Computed values

Al–Cl scission in adsorbed Al(N(CH3)2)2Cl yielding surface-bound Al(N(CH3)2)2 and Cl fragments on Al/Ir-terminated IrAl(110)
functional: harmonic transition-state theory on optB88-vdW//rev-vdW-DF2
remark: the same calculation in rev-vdW-DF2 missed its lab check on barriers
log10(kf/s⁻¹) at 200 °C: 5.5
log10(kf/s⁻¹) at 300 °C: 6.9
log10(kf/s⁻¹) at 400 °C: 7.8
log10(k_rev/s⁻¹) at 300 °C, per site at unit coverages: 9.3
log10 of the reaction probability per gas-surface collision at 300 °C: 0.0

surface reaction Sc(CH3)Br2* + H* ⟶ ScBr2* + CH4* on the Al/Sc-terminated Al3Sc(111) slab
functional: harmonic transition-state theory on RPBE//rev-vdW-DF2
remark: the saddle is only one stage's, and another may be higher; DFT didn't follow the whole path
log10(kf/s⁻¹) at 200 °C, per site at unit coverages: 5.5
log10(kf/s⁻¹) at 300 °C, per site at unit coverages: 6.9
log10(kf/s⁻¹) at 400 °C, per site at unit coverages: 7.8
log10(k_rev/s⁻¹) at 300 °C, per site at unit coverages: 4.1

surface reaction AlH3Cl* + CoCl* ⟶ AlH2Cl* + CoHCl* on the Al/Co-terminated CoAl(110) slab
functional: harmonic transition-state theory on RPBE//rev-vdW-DF2
remark: the program warned about an electronic state
log10(kf/s⁻¹) at 200 °C, per site at unit coverages: -0.6
log10(kf/s⁻¹) at 300 °C, per site at unit coverages: 1.8
log10(kf/s⁻¹) at 400 °C, per site at unit coverages: 3.5
log10(k_rev/s⁻¹) at 300 °C, per site at unit coverages: -4.3

the reaction SiHN(C(CH3)(NCH3))(CH3)* → SiN(C(CH3)(NCH3))(CH3)* + H* on Co(0001)
functional: harmonic transition-state theory on rev-vdW-DF2
remark: this method missed its lab check on barriers
log10(kf/s⁻¹) at 200 °C: 10.1
log10(kf/s⁻¹) at 300 °C: 10.6
log10(kf/s⁻¹) at 400 °C: 10.9
log10(k_rev/s⁻¹) at 300 °C, per site at unit coverages: 8.4